DFT results

When cubic perovskite caesium lead fluoride is calculated with DFT (r2SCAN), the calculated smallest valence-to-conduction band gap at the same k-point is 3.353 eV.